First-principles data

At the r2SCAN level, P21/c HfO2 co-doped with 12.5% Y and 6.25% Ce on the cation sublattice, charge-compensated by vacancies on 3.12% of O sites (cell and ions relaxed to zero stress, single Hf26Y4Ce2O62 SQS cell) shows a shortest edge of the pseudocubic cell of 5.202 Å, a middle edge of the pseudocubic cell of 5.207 Å and a longest edge of the pseudocubic cell of 5.367 Å.
At the r2SCAN level, non-polar orthorhombic (Pbcn) HfO2 (clamped to the polar phase's (101) plane at +2% biaxial strain, in its own lowest orientation) (remark: not checked against measurements) shows a shortest edge of the pseudocubic cell of 4.952 Å, a middle edge of the pseudocubic cell of 5.130 Å and a longest edge of the pseudocubic cell of 5.669 Å.
According to HSE06, P42/nmc-phase ZrO2 whose cation sites are 9.38% Ca and whose O sites are 4.69% vacant, the vacancies compensating the dopant (cell and ions relaxed to zero stress, single Zr29Ca3O61 SQS cell) (remark: not checked against measurements; the tetragonal cell is distorted, and is tetragonal only on average) has a shortest edge of the pseudocubic cell of 5.101 Å, a middle edge of the pseudocubic cell of 5.122 Å and a longest edge of the pseudocubic cell of 5.152 Å.
At the HSE06 level, monoclinic (P21/c) HfO2 with Ge on 25% of the cation sites (stress-free, one quasi-random Hf24Ge8O64 cell) (remark: not checked against measurements; the monoclinic phase is strongly distorted) shows a shortest edge of the pseudocubic cell of 5.000 Å, a middle edge of the pseudocubic cell of 5.024 Å and a longest edge of the pseudocubic cell of 5.368 Å.
According to r2SCAN+rVV10, non-polar orthorhombic (Pbcn) HfO2 with Al on 6.25% of the cation sites and compensating vacancies on 1.56% of the O sites (stress-free, one quasi-random Hf30Al2O63 cell) (remark: not checked against measurements) has a shortest edge of the pseudocubic cell of 4.892 Å, a middle edge of the pseudocubic cell of 5.171 Å and a longest edge of the pseudocubic cell of 5.657 Å.
At the PBEsol level, Al/Ta-codoped HfO2 in the antipolar Pbca phase, 6.25 cation% Al and 6.25 cation% Ta (cell and ions relaxed to zero stress, single Hf28Al2Ta2O64 SQS cell) (remark: not checked against measurements) shows a shortest edge of the pseudocubic cell of 4.960 Å, a middle edge of the pseudocubic cell of 5.022 Å and a longest edge of the pseudocubic cell of 5.189 Å.
At the r2SCAN level, antipolar orthorhombic (Pbca) ZrO2 (clamped to the polar phase's (001) plane at -3% biaxial strain, in its own lowest orientation) (remark: not checked against measurements) shows a shortest edge of the pseudocubic cell of 4.920 Å, a middle edge of the pseudocubic cell of 5.127 Å and a longest edge of the pseudocubic cell of 5.312 Å.
At the r2SCAN level, polar orthorhombic Hf0.5Zr0.5O2 with Si substituting for 6.25% of the cations (coherent with the (001) plane of the polar phase at -1% biaxial strain, in its own most stable orientation, one SQS supercell (Hf15Zr15Si2O64)) (remark: not checked against measurements) shows a shortest edge of the pseudocubic cell of 4.984 Å, a middle edge of the pseudocubic cell of 5.054 Å and a longest edge of the pseudocubic cell of 5.267 Å.
At the LDA level, tetragonal (P42/nmc) Hf0.5Zr0.5O2 with Sr on 3.12% of the cation sites and compensating vacancies on 1.56% of the O sites (clamped to the polar phase's (001) plane at -2% biaxial strain, in its own lowest orientation, one quasi-random Zr16Hf15SrO63 cell) (remark: not checked against measurements) shows a shortest edge of the pseudocubic cell of 4.903 Å, a middle edge of the pseudocubic cell of 5.103 Å and a longest edge of the pseudocubic cell of 5.135 Å.
At the r2SCAN+rVV10 level, Sc-doped antipolar orthorhombic Pbca ZrO2 with 6.25% Sc on the cation sites and 1.56% charge-compensating O vacancies on the O sites (coherent with the (111) plane of the polar phase at +3% biaxial strain, in its own most stable orientation, one SQS supercell (Zr30Sc2O63)) (remark: not checked against measurements) shows a shortest edge of the pseudocubic cell of 5.105 Å, a middle edge of the pseudocubic cell of 5.159 Å and a longest edge of the pseudocubic cell of 5.307 Å.
At the LDA level, HfO2 in the monoclinic P21/c phase, Sc substituting on 3.12% of cation sites and F on 1.56% of anion sites (cell and ions relaxed to zero stress, single Hf31ScO63F SQS cell) (remark: not checked against measurements) shows a shortest edge of the pseudocubic cell of 5.051 Å, a middle edge of the pseudocubic cell of 5.138 Å and a longest edge of the pseudocubic cell of 5.217 Å.
At the HSE06 level, t-phase (P42/nmc) ZrO2 with V dopants on 12.5% and compensating vacancies on 3.12% of the cation sublattice (cell and ions relaxed to zero stress, single Zr27V4O64 SQS cell) (remark: not checked against measurements; the tetragonal cell is distorted, and is tetragonal only on average) shows a shortest edge of the pseudocubic cell of 5.063 Å, a middle edge of the pseudocubic cell of 5.068 Å and a longest edge of the pseudocubic cell of 5.269 Å.
According to r2SCAN, tetragonal (P42/nmc) ZrO2 with Mg on 6.25% of the cation sites and compensating vacancies on 3.12% of the O sites (clamped to the polar phase's (111) plane at 0% biaxial strain, in its own lowest orientation, one quasi-random Zr30Mg2O62 cell) (remark: not checked against measurements) has a shortest edge of the pseudocubic cell of 5.089 Å, a middle edge of the pseudocubic cell of 5.090 Å and a longest edge of the pseudocubic cell of 5.197 Å.
According to PBEsol, monoclinic (P21/c) Hf0.5Zr0.5O2 with Ce on 6.25% of the cation sites (clamped to the polar phase's (111) plane at +2% biaxial strain, in its own lowest orientation, one quasi-random Hf15Zr15Ce2O64 cell) (remark: not checked against measurements) has a shortest edge of the pseudocubic cell of 4.974 Å, a middle edge of the pseudocubic cell of 5.127 Å and a longest edge of the pseudocubic cell of 5.340 Å.
At the LDA level, antipolar o-ZrO2 (Pbca) containing 6.25% La and 3.12% Si on a cation basis plus compensating V_O on 1.56% of the O sublattice (cell and ions relaxed to zero stress, single Zr29La2SiO63 SQS cell) (remark: not checked against measurements) shows a shortest edge of the pseudocubic cell of 5.027 Å, a middle edge of the pseudocubic cell of 5.076 Å and a longest edge of the pseudocubic cell of 5.217 Å.
At the r2SCAN+rVV10 level, the polar Pca2₁ phase of HfO2 with 3.12 cat.% Sr and compensating vacancies on 1.56% of O sites (coherent with the (111) plane of the polar phase at -3% biaxial strain, in its own most stable orientation, one SQS supercell (Hf31SrO63)) (remark: not checked against measurements) shows a shortest edge of the pseudocubic cell of 4.982 Å, a middle edge of the pseudocubic cell of 5.003 Å and a longest edge of the pseudocubic cell of 5.177 Å.
According to r2SCAN, tetragonal (P42/nmc) HfO2 co-doped with 6.25 at.% Y and 6.25 at.% Nb (cation basis) (coherent with the (001) plane of the polar phase at 0% biaxial strain, in its own most stable orientation, one SQS supercell (Hf28Y2Nb2O64)) (remark: not checked against measurements; the tetragonal cell is distorted, and is tetragonal only on average) has a shortest edge of the pseudocubic cell of 5.043 Å, a middle edge of the pseudocubic cell of 5.086 Å and a longest edge of the pseudocubic cell of 5.257 Å.
At the r2SCAN+rVV10 level, monoclinic (P21/c) Hf0.5Zr0.5O2 with Al on 12.5% of the cation sites and compensating vacancies on 3.12% of the O sites (clamped to the polar phase's (111) plane at +2% biaxial strain, in its own lowest orientation, one quasi-random Hf14Zr14Al4O62 cell) (remark: not checked against measurements) shows a shortest edge of the pseudocubic cell of 4.900 Å, a middle edge of the pseudocubic cell of 5.100 Å and a longest edge of the pseudocubic cell of 5.311 Å.
According to PBEsol, cerium-doped Hf0.5Zr0.5O2, antipolar orthorhombic phase (Pbca), dopant concentration 25% of cation sites (cell and ions relaxed to zero stress, single Hf12Zr12Ce8O64 SQS cell) has a shortest edge of the pseudocubic cell of 5.135 Å, a middle edge of the pseudocubic cell of 5.165 Å and a longest edge of the pseudocubic cell of 5.295 Å.
At the PBEsol level, the polar Pca2₁ phase of ZrO2 with 3.12 cat.% Mg and compensating vacancies on 1.56% of O sites (coherent with the (111) plane of the polar phase at -3% biaxial strain, in its own most stable orientation, one SQS supercell (Zr31MgO63)) (remark: not checked against measurements) shows a shortest edge of the pseudocubic cell of 5.018 Å, a middle edge of the pseudocubic cell of 5.029 Å and a longest edge of the pseudocubic cell of 5.182 Å.
According to LDA, the polar Pca2₁ phase of ZrO2 with 3.12 cat.% Ca and compensating vacancies on 1.56% of O sites (coherent with the (111) plane of the polar phase at +1% biaxial strain, in its own most stable orientation, one SQS supercell (Zr31CaO63)) (remark: not checked against measurements) has a shortest edge of the pseudocubic cell of 5.042 Å, a middle edge of the pseudocubic cell of 5.064 Å and a longest edge of the pseudocubic cell of 5.235 Å.
According to r2SCAN+rVV10, tetragonal (P42/nmc) ZrO2 with uncompensated vacancies on 3.12% of the O sites (clamped to the polar phase's (001) plane at 0% biaxial strain, in its own lowest orientation, Zr32O62 cell) (remark: not checked against measurements) has a shortest edge of the pseudocubic cell of 5.063 Å, a middle edge of the pseudocubic cell of 5.069 Å and a longest edge of the pseudocubic cell of 5.269 Å.
At the LDA level, antipolar orthorhombic (Pbca) HfO2 with Y on 12.5% of the cation sites and compensating vacancies on 3.12% of the O sites, with the dopants filling adjacent cation planes in turn, normal to the polar phase's a axis (stress-free, Hf28Y4O62 cell) shows a shortest edge of the pseudocubic cell of 5.009 Å, a middle edge of the pseudocubic cell of 5.045 Å and a longest edge of the pseudocubic cell of 5.186 Å.
At the r2SCAN+rVV10 level, Sc-doped antipolar orthorhombic Pbca HfO2 with 12.5% Sc on the cation sites and 3.12% charge-compensating O vacancies on the O sites (cell and ions relaxed to zero stress, single Hf28Sc4O62 SQS cell) (remark: not checked against measurements) shows a shortest edge of the pseudocubic cell of 5.001 Å, a middle edge of the pseudocubic cell of 5.065 Å and a longest edge of the pseudocubic cell of 5.206 Å.